Simulation summary

formula  space group  case  functional  result
In2Cu  P-3m1  -  DFT (LDA)  electronic DOS in a window of about ±0.2 eV centered on the Fermi energy 0.358 states/eV per atom
ZrHfN2  R-3m  on the lattice of ZrTiN2  vdW-DF2  electronic DOS in a window of about ±0.2 eV centered on the Fermi energy 0.286 states/eV per atom; ⟨v_F⟩ 9.445 10⁵ m/s